Q: What does TM give for orthorhombic rubidium potassium gallium fluoride (RbKGaF$_{5}$) (space group Pmmm, #47)?
A: The formation energy is -2.87 eV per atom.

Task: estimate the r²SCAN result for CaCu4Sn (space group F-43m) (remark: without LO-TO splitting).
Answer: highest zone-center phonon 255 cm⁻¹

Q: What does GGA-PBEsol give for tetragonal Ru-Pt compound RuPt (space group I4$_{1}$/amd, #141)?
A: The volume is 14.1 Å³ per atom.

Q: What does HSE give for tetragonal copper mercury gallium selenide (CuHg$_{2}$GaSe$_{4}$) (space group I$\bar{4}$, #82) (under +2.25% shear between [110] and [001])?
A: The calculated band gap is 0.43 eV.

Task: estimate the MACE-MPA-0 (machine-learned potential) result for trigonal zirconium niobium aluminum carbide (ZrNbAlC) (space group P$\bar{3}$m1, #164).
Answer: elastic constant C44 91.02 GPa, Poisson's ratio (Hill average) 0.247, longitudinal speed of sound in a polycrystal 6.560 km/s, transverse speed of sound in a polycrystal 3.802 km/s and elastic Debye temperature 499.3 K

Q: What does HSE give for orthorhombic zinc mercury telluride (Zn$_{2}$HgTe$_{3}$) (space group I2$_{1}$2$_{1}$2$_{1}$, #24)?
A: The formation energy is -0.35 eV per atom.

Q: What does HSE give for cubic barium yttrium oxide (space group Fd$\bar{3}$m, #227)?
A: The calculated band gap is 4.84 eV.

Q: What does MACE-MPA-0+D3(BJ) (machine-learned potential) give for monoclinic Sc$_{2}$O$_{2}$IBr (space group C2/m, #12)?
A: The volume is 20.9 Å³ per atom.